Simulation summary

When Ta substituting for V (site 2 of 2) in Mo2V2S3Se5 [Pm] (1 in 4) is calculated with BEEF-vdW, the density of states within about 0.4 eV of the Fermi level is 0.548 states/eV per atom. We ran mBEEF on Ta substituting for V (site 2 of 3) in V5Al [C2/m] (1 in 20) and found that its density of states within about 0.4 eV of the Fermi level is 1.057 states/eV per atom. We ran r2SCAN meta-GGA on a lithium-for-germanium substitution (Li<sub>Ge</sub>) in A15 niobium-germanium [Pm-3n, no. 223] (substitution level 1/8) and found that its density of states within about 0.4 eV of the Fermi level is 1.054 states/eV per atom. When Nb substituting for V (site 1 of 9) in V9Te8 [P1] (1 in 18) is calculated with GGA-PBEsol, the density of states within about 0.4 eV of the Fermi level is 0.697 states/eV per atom. We ran HSE06 hybrid DFT on a cobalt-for-platinum substitution (Co<sub>Pt</sub>) in PtAgF<sub>4</sub> [Fmmm, no. 69] (substitution level 1/4) (remark: doubtful: it relaxed to a cell whose proportions differ from the given one's by over 8%) and found that its density of states within about 0.4 eV of the Fermi level is 0.003 states/eV per atom, its net spin moment of the cell is 5 μB and its largest spin moment on one atom is 1.828 μB. When Pd substituting for Ag in Ba3Au3Ag2 [P21/m] (1 in 8) is calculated with GGA-PBEsol, the density of states within about 0.4 eV of the Fermi level is 0.423 states/eV per atom. When a neutral hafnium vacancy defect (Vac<sub>Hf</sub>) in Hf<sub>3</sub>RhCoCuAl<sub>3</sub> [P-6, no. 174] (27-atom host supercell) is calculated with GGA-PBEsol, the density of states within about 0.4 eV of the Fermi level is 0.539 states/eV per atom. When a molybdenum-for-vanadium substitution (Mo<sub>V</sub>) in V<sub>6</sub>WSi [Pm-3, no. 200] (substitution level 1/24) is calculated with r2SCAN meta-GGA, the density of states within about 0.4 eV of the Fermi level is 0.843 states/eV per atom.